clean W(110), reaction HfCpCl3 → C5H4Cl3Hf* + H* (by C-H scission; HfCpCl3 = trichloro(cyclopentadienyl)hafnium) at a full inhibitor layer of bis(dimethylamino)dimethylsilane (bound by SiMe2(NMe2)2 → SiC4H12N* + C2H6N*; 1.3 per nm²), 1.48 nm² supercell, gas pressure 10 Pa by transition-state theory on r2SCAN+rVV10 (remark: not checked against measurements; assumes that the H is carried off; the inhibitors move aside, over an unknown barrier; with estimated vibrations) => log10 of the site-normalized net reaction rate in s⁻¹ at 150 °C, with competing channels neglected -11.9, log10 of the site-normalized net reaction rate in s⁻¹ at 250 °C, with competing channels neglected -10.0, log10 of the site-normalized net reaction rate in s⁻¹ at 350 °C, with competing channels neglected -8.6
cubic molybdenum (Mo) in Im-3m, self-supporting film (orientation (100), thickness 1.1 nm), slab of 7 atomic layers, ordered F adlayer (10.1 atoms/nm²) on the top surface, 300 K, transport along [011] by RPBE on rescaled r2SCAN geometries (remark: not checked against measurements) => ballistic conductance per unit width at E − EF = -0.2 eV 11.9 G₀/nm, ballistic conductance per unit width at E − EF = -0.1 eV 11.5 G₀/nm, ballistic conductance per unit width at E − EF = +0.1 eV 12.1 G₀/nm, ballistic conductance per unit width at E − EF = +0.2 eV 12.4 G₀/nm
substitutional Cu on one Si site 4.5 Å below the Si-terminated IrSi(011) surface, cell edges b₀ < a₀ < c₀ by rev-vdW-DF2 (remark: this method missed its lab check on pure metals) => energy to replace one silicon atom with copper using the elemental solids as reservoirs 2.54 eV
rhombohedral antimony telluride (Sb2Te3) in R-3m, brittle cleavage parallel to the (0001) crystallographic plane, tetradymite structure, cut between atomic planes 2.98 Å apart, with Te outermost on both sides by r2SCAN+rVV10 (remark: not checked against measurements) => work of cleavage into two relaxed (1×1) surfaces 0.322 J m⁻², rigid W_sep (both faces together, unrelaxed) 0.323 J m⁻², critical cleavage stress σc for rigid separation 1.31 GPa, opening δ at σ_max 0.96 Å